Calculated properties

Crystal & Space group & System & Theory & Remark & Result \\
\hline
titanium aluminide & P4/mmm & B bound to the Ti vacancy & r2SCAN+rVV10 on rescaled r2SCAN geometries & not checked against measurements; run without spin, though r2SCAN would give the crystal moments; it has a very soft mode at the vacancy, so its vibrations are rough & log10 of the vacancies per host atom needed to trap half of the B (100 °C) -6.7; log10 of the vacancies per host atom needed to trap half of the B (400 °C) -4.5; log10 of the vacancies per host atom needed to trap half of the B (800 °C) -3.5 \\
amorphous SiO2 surface with OH at an areal density of 4.1 nm⁻² & - & C atom (in a molecule with no bond to the surface; bonded to H, C and 2 Co) of intact adsorbed dicobalt hexacarbonyl tert-butylacetylene, coverage = 0.69/nm2 & HSE06 ΔSCF on r2SCAN+rVV10 geometries & its lab check passed, but had no case like this; one small patch, and a learned potential made the glass; the surface is metastable, as it has a lower form & core-level C 1s binding energy (from the vacuum level of the adsorbate-free surface, calibrated to one measured line) 289.51 eV \\
CH2CNCH* on Ir(111) & - & - & rev-vdW-DF2 & this method missed its lab check & formation energy (against CH4(g), NH3(g) and H2(g)) 3.52 eV \\
GaN (space group P63mc) with 2.08% Mg occupancy of the Ga sites (9.2×10²⁰ Mg atoms per cm³) & - & regularly spaced neutral dopants, constrained to the pristine r2SCAN cell, no SO coupling & LAK on r2SCAN geometries & not checked against measurements & band velocity relative to the undoped band's (corrected for the array's band folding, at the Fermi surface) 0.93; spectral weight kept by the unfolded band (at the Fermi surface) 91 %; share of the band on Mg (at the Fermi surface) 0.5 %; share of the band on the replaced atom before doping (at the Fermi surface) 0.5 % \\
amorphous In-Ga-Zn-O (In:Ga:Zn = 1:4:1) & - & In atom (with a share of the trapped electrons; neighbours O at 2.18, 2.19, 2.23 and 2.34 Å; nearest metal Ga at 2.60 Å; 2.74 Å from the defect) at interstitial H (charge -1; as a hydroxyl; nearest metals Ga at 2.4 Å, Ga at 2.4 Å, Ga at 2.5 Å, In at 2.7 Å and In at 2.9 Å) & r2SCAN ΔSCF & not checked against measurements; a learned potential made the glass; metals trap two of the electrons, and in HSE06 such forms are almost never as stable as charge +1; includes a lasting rearrangement of the glass; without the cell's charged background, about 0.2 eV higher per unit of positive charge & core-level In 3d binding-energy shift (relative to its element's mean in the defect-free film) -0.06 eV \\
rutile TiO2 with 2 Y for Ti and 1 O vacancy in 8 formula units & - & lowest arrangement found, (001) film at 0% biaxial strain, space group Imm2, the ideal rutile cell's axes a ≤ b, single domain at 0 K and fixed strain & DFT (LDA) & the same calculation in r2SCAN+rVV10 missed its lab check; undoped rutile TiO2 comes out much too soft & lowest principal static permittivity 13.9; middle principal static permittivity 39.6; highest principal static permittivity 43.8 \\
Mo thermal ALD process Mo(CH2CHCH2)4/O2/H2 on Mo(110) & - & doses: 10 Pa for 2 s then 100 Pa for 10 s then 100 Pa for 10 s, with 5 s purges & a mean-field microkinetic model on r2SCAN+rVV10//rev-vdW-DF2 (worse than guessing on published processes) & this model missed its lab check; the precursor already loosens a ligand as it lands; the model has no sink for the precursor's carbon, so any that stays limits growth; saturation is unsure, as dense layers rebuild the surface; self-limited growth; not yet steady & net Mo growth per cycle (300 °C) 0.23 atoms/nm² \\
the gas-phase dissociative electron attachment e⁻ + SiF(OMe) → SiF⁻ + OCH3 & - & - & ωB97M-V//ωB97X-D3(BJ) & not checked against measurements & thermochemical threshold energy at 0 K 4.25 eV \\
metal-insulator-metal stack of monoclinic (010) HfO2 with (001) TiN electrodes and an additional oxygen dose of 7.5 × 10¹⁴ atoms/cm² & - & Ti atom (bonded to 4 N at 1.90 to 2.22 Å and 2 O at 2.02 to 2.31 Å; 2.6 Å from the defect's centre; in the electrode's outer plane) at an N vacancy (in the electrode's outer plane) in a stack & PBEsol ΔSCF on r2SCAN geometries & atoms' shifts narrowly missed their lab check; one small model of the interface; includes a wider rearrangement of the stack; atoms move off their sites & core-level Ti 2p3/2 binding energy (from the Fermi level, calibrated to one measured line) 456.30 eV; core-level Ti 2p binding-energy shift (relative to the mean line inside the electrode without the defect) 0.72 eV; initial-state part of the Ti 2p shift (relative to the mean line inside the electrode without the defect) 0.72 eV; final-state (screening) part of the Ti 2p shift (relative to the mean line inside the electrode without the defect) 0.00 eV \\
Cu-for-Al substitution at the (211) twin boundary in θ-CuAl2 & - & substituting on the most compressed Al site, one antisite atom per 0.74 nm² & DFT-r2SCAN & not checked against measurements & segregation energy from a substitutional site in bulk CuAl2 (negative if bound) -0.48 eV \\
gas-phase reaction Al(C2H5)2F → Al(C2H5)F + C2H5 & - & - & ωB97M(2)//PBE0-D3(BJ) & not checked against measurements & reaction enthalpy at 298 K 325.1 kJ/mol \\
amorphous In-Ga oxide (In:Ga = 1:1) & - & O atom (bonded to 2 In and 1 Ga; to 3 In and 1 Ga without the defect; 1.46 Å from the defect) at interstitial H (charge +1; as a hydroxyl; nearest metals Ga at 2.4 Å, In at 2.7 Å, Ga at 2.8 Å, In at 2.9 Å and In at 3.1 Å) & DFT-r2SCAN & such values missed their lab check; a learned potential made the glass; includes a lasting rearrangement of the glass & quadrupole coupling C_Q of ¹⁷O 2.52 MHz; field-gradient asymmetry η 0.74 \\
interface between fcc Cu(111) and C49-type ZrSi2(001) & - & bottom-to-top order, 19:4 surface-cell match, maximum strain 2.4%, 1° twist between close-packed rows of successive crystals & DFT-r2SCAN & an idealized interface & interlayer spacing (between the lower Cu and the upper ZrSi2) 2.03 Å; shortest Cu-Si distance (between the lower Cu and the upper ZrSi2) 2.23 Å; shortest Cu-Zr distance (between the lower Cu and the upper ZrSi2) 2.57 Å \\
amorphous InGaZnO4 of low density (5.53 g/cm³) & - & O atom (of a hydroxyl; neighbours Ga at 1.94 Å (which has 5 O), In at 2.22 Å (6 O), In at 2.53 Å (6 O); H at 0.999 Å; 1.0 Å from the defect) at interstitial H (charge -1; as a hydroxyl; nearest metals In at 2.5 Å, Ga at 2.6 Å, In at 2.8 Å, In at 2.8 Å and Zn at 2.9 Å) & HSE06 ΔSCF on r2SCAN geometries & a learned potential made the glass; it may ionize in a larger cell; metals trap two of the electrons, and in HSE06 such forms are almost never as stable as charge +1; without the cell's charged background, about 0.2 eV higher per unit of positive charge & core-level O 1s binding-energy shift (relative to its element's mean in the defect-free film) 1.48 eV \\
AlIn3As4 & P-43m & point defect Cr_i, alloy with an ordered atomic arrangement & DFT-HSE06 & a lower state may be missing; a charge may not be stable; a further charge may be stable; this method missed its lab check & highest stable charge 2 e \\
slab of Si(110) whose top-layer atoms are each capped with one F & - & etch step (*Si)(*SiF)SiF2 + HF(g) → (*Si)SiF3 + *SiHF (HF breaking the Si-Si chain bond; once the site has reacted with 1 F2), lateral cell size: 1.25 nm² & RPBE//r2SCAN+rVV10 & not checked against measurements & adsorption energy before reaction (negative if bound) 0.03 eV; reaction energy (from the separated reactants to the product) -0.26 eV \\
free pair of neutral aluminum and argon atoms & - & energetically most favorable electronic state identified & scalar-relativistic r2SCAN & - & energy of the next electron configuration found above the lowest (0.35 Å apart) 0.43 eV; energy of the next electron configuration found above the lowest (0.5 Å apart) 0.77 eV; energy of the next electron configuration found above the lowest (0.6 Å apart) 0.51 eV; energy of the next electron configuration found above the lowest (0.8 Å apart) 0.92 eV; energy of the next electron configuration found above the lowest (0.9 Å apart) 0.06 eV; energy of the next electron configuration found above the lowest (1 Å apart) 0.89 eV \\
decomposition of adsorbed Co(CH2CCH2)(CO)3 to adsorbed Co(CH2CCH2)(CO)2 and adsorbed CO on the Co(0001) surface & - & - & harmonic transition-state theory on r2SCAN+rVV10//rev-vdW-DF2 & the same calculation in rev-vdW-DF2 missed its lab check on barriers; its magnetic state may differ from rev-vdW-DF2's & log10 of the forward rate constant in s⁻¹ (200 °C) 10.5; log10 of the forward rate constant in s⁻¹ (300 °C) 11.0; log10 of the forward rate constant in s⁻¹ (400 °C) 11.3; log10 of the backward rate constant in s⁻¹ (300 °C, per site at unit coverages) 9.7 \\
OsAl & Pm-3m & - & RPBE + Boltzmann transport with electron-phonon scattering & the same calculation in r2SCAN missed its lab check & phonon-limited resistivity at 295 K 7.00 μΩ cm; electron mean free path at 295 K, as ρλ over the phonon-limited resistivity 8.13 nm \\
freestanding (001)-oriented film of GeO2 in the α-PbO2 structure (Pbcn, 3 cation layers thick) & - & Miller indices referred to a 4.3 × 5.3 × 4.8 Å cell, clean surface & LDA on r2SCAN+rVV10 geometries & not checked against measurements & energy of the crystal that it was cut from relative to the bulk rutile (P42/mnm) phase 91.3 meV per cation \\
beta-Si3N4 & P63/m & vacancy of Si, net spin 1 μB at charge -1 and 0 μB at charge -2 & DD-r2SCAN & such values missed their lab check & relaxation energy (charge -1, from the geometry of charge -2) 0.95 eV; Huang Rhys factor (charge -1, from the geometry of charge -2) 14; effective phonon energy (charge -1, along the -1/-2 configuration coordinate) 58 meV; relaxation energy (charge -2, from the geometry of charge -1) 1.08 eV; Huang Rhys factor (charge -2, from the geometry of charge -1) 16; effective phonon energy (charge -2, along the -1/-2 configuration coordinate) 59 meV \\
amorphous In-Ga-Zn-O (In:Ga:Zn = 2:1:1) & - & - & DFT-r2SCAN & a learned potential made the glass & mean Bader charge of In 1.94 e; mean Bader charge of Ga 1.94 e; mean Bader charge of Zn 1.31 e; mean Bader charge of O -1.30 e \\
α-alumina & R-3c & point defect Co_i, overall spin moment 2 μB when the defect charge is +3, 3 μB when it is +2, metastable arrangement when it is +3 & DFT-r2SCAN & a lower electronic state was found; such values missed their lab check & emission width at 0 K (electron capture at charge +3) 0.81 eV \\
asymmetric 35.4° grain boundary (1 -4 1)/(-11 -4 5) (Σ27) in fluorite CoSi2 & - & - & DFT-r2SCAN & may depend on the cell's size & radius of the largest interstitial hole, to the nearest nucleus 2.43 Å \\